Simulation summary

With HSE06, we obtain for Ag2GeSiS4 (Fmm2) a calculated lowest direct bandgap of 2.100 eV and a hole conductivity effective mass (directional harmonic mean) of 0.672 m₀.

With rev-vdW-DF2, we obtain for Y2SiGe (Amm2) a density of states within about 0.4 eV of the Fermi energy of 0.534 states/eV per atom.

With PBEsol, we obtain for rhombohedral HfMo$_{4}$ (#166) a min. optical phonon freq. at Γ (imag. as negative) of 165.9 1/cm.

With WC, we obtain for tetragonal B$_{2}$AsSb (#115) ([100]–[001] shear strain: +3%) a calculated energy band gap of 0.69 eV.

With HISS, we obtain for tetragonal LaLuScMg$_{3}$ (#139) a volume per atom of 27.2 Å³ per atom.

Calculations on rhombohedral Ga$_{4}$NAs$_{2}$P (#160) with LDA yield a volume per atom of 18.7 Å³ per atom.

With HLE16, we obtain for Na3GaI4 (I4/mmm) an effective mass of electrons of 0.45 m₀.

Calculations on cubic Ti$_{3}$Ni (#223) with PBEsol+DMFT yield a largest long-lived d-shell local moment in the paramagnetic state of 0.244 μ_B, a largest instantaneous d-electron local moment of 1.663 μ_B and a ratio of the quasiparticle effective mass to the band mass of 1.257.

Calculations on ZnCd4Se5 (I-4) with PBEsol yield a min. optical phonon freq. at Γ (imag. as negative) of 48.77 1/cm.

Calculations on CrMo2Pd6Zn3 (Cmmm) with PBEsol (remark: not the ground state) yield a K$_{0}$ of 184 GPa.

Calculations on NaTl2GaF6 (P-3m1) with PBEsol (remark: doubtful) yield a hole conductivity effective mass (directional harmonic mean) of 2.075 m₀.

With evGW0@r2SCAN, we obtain for tetragonal Ba$_{2}$BeN$_{2}$ (#139) (ε = +1.5% along [100], all other strain components zero) a calculated energy band gap of 1.60 eV.

Calculations on trigonal ordered HgS$_{0.5}$Te$_{0.5}$ (#156) with PBEsol yield a volume per atom of 29.7 Å³ per atom.

Calculations on orthorhombic WPt (#51) with HSE06 yield a ⟨v$_{F}$⟩ of 6.375 10⁵ m/s.

Calculations on tetragonal Zn$_{2}$SnPbSb$_{4}$ (#82) with r2SCAN yield a volume per atom of 32.3 Å³ per atom.

Calculations on BeZnTe2 (Pmc21) with PBEsol yield a hole conductivity effective mass (directional harmonic mean) of 0.322 m₀, a Voigt–Reuss–Hill shear modulus of 30.69 GPa, a VRH-averaged elastic modulus E of 77.60 GPa, a Poisson's ratio (Hill) of 0.264 and an isotropic aggregate V$_{P}$ of 4.168 km/s.

Calculations on Al2PAs (P3m1) (at 1 GPa) with HSE06 yield a calculated lowest direct bandgap of 2.805 eV.

Calculations on orthorhombic TiNi$_{2}$ (#63) (ε = +2% along [010], all other strain components zero) with PBEsol (remark: without LO-TO splitting) yield an ω$_{max}$(Γ) of 275 1/cm.

Calculations on monoclinic V$_{3}$IrPt$_{2}$ (#12) with rVV10 yield a density of states within about 0.2 eV of the Fermi energy of 0.757 states/eV per atom.

With SevenNet-0 (machine-learned potential), we obtain for orthorhombic RbO$_{2}$Cl (#63) (-0.5% isotropic strain within the (001) plane) (remark: doubtful: it relaxed to a cell whose proportions differ from the given one's by over 8%) a volume per atom of 22.1 Å³ per atom.

Calculations on orthorhombic PbHg$_{2}$ZnTe$_{2}$S$_{2}$ (#25) with PBEsol (remark: doubtful: the cell and its end members may not have kept one structure) yield a PbHg$_{2}$ZnTe$_{4}$–PbHg$_{2}$ZnS$_{4}$ mixing energy (Pmm2 endmembers as reference) of 61.46 meV/atom.

With WC, we obtain for Mg2ScSn (P4/mmm) (+2.4% biaxial strain in the (001) plane, other dimensions held) (remark: without LO-TO splitting) an ω$_{max}$(Γ) of 259 1/cm.

With r2SCAN, we obtain for rhombohedral ordered In$_{0.8}$Ga$_{0.2}$P$_{0.6}$Sb$_{0.4}$ (#160) (at 8 GPa) a relative volume variation of -10.53 %.

With r2SCAN+D3(BJ), we obtain for monoclinic InSbTe$_{2}$Se (#11) an avg. distance from Te to its 4 NNs of 3.049 Å.

With r2SCAN, we obtain for monoclinic KLiCdO$_{2}$ (#12) a volume per atom of 15.3 Å³ per atom.

Calculations on trigonal CaIn$_{2}$Ge$_{2}$ (#164) with r2SCAN (remark: doubtful) yield a 300 K lattice-scattering resistivity in the basal plane of 50.29 uOhm cm, a phonon resistivity ρ$_{ph}$ parallel to c at room temperature of 110.3 uOhm cm, a total EPC strength λ of 0.178 and a mean free path of electrons at room temperature of 18.93 nm.

With PBEsol, we obtain for tetragonal HgPbSe$_{2}$ (#115) (remark: doubtful: the gap is so narrow that the bands may be crossed or inverted) a calculated energy band gap of 0.07 eV.

With HISS, we obtain for Pd5Zn (C2/m) a density of states within about 0.4 eV of the Fermi energy of 0.694 states/eV per atom.

Calculations on L10 NiFe (under uniaxial strain of -3% in the [100] direction) with MACE-MPA-0 (machine-learned potential) yield an E$_{strained}$ − E$_{unstrained}$ of 9.115 meV/atom and a uniaxial stress (tension positive) of -8.906 GPa.

Calculations on rhombohedral Sn$_{5}$ZnS$_{3}$Se$_{3}$ (#146) (at the lattice parameters of Cd$_{5}$ZnS$_{3}$Se$_{3}$) with TASK yield a density of states within about 0.4 eV of the Fermi energy of 0.298 states/eV per atom.

With PBEsol, we obtain for Ba2SrS3 (P-3m1) a θ$_{D}$ from the mean sound velocity of 274.3 K.

Calculations on Sc4Zn3Al (R-3m) with PBEsol yield a resistivity ρ at 300 K of 32.9 uOhm cm.